Calculated properties

Within r2SCAN+rVV10 with HSE06 band edges, interstitial Te in Sc2TeS2 (Immm) (in the growth that favours it most) is found to have a formation energy (charge +4, Fermi level at VBM) of 0.47 eV, a formation energy (charge +3, Fermi level at VBM) of 0.69 eV, a formation energy (charge +2, Fermi level at VBM) of 0.89 eV, a formation energy (charge +1, Fermi level at VBM) of 0.78 eV and a formation energy (charge 0, Fermi level at VBM) of 0.45 eV.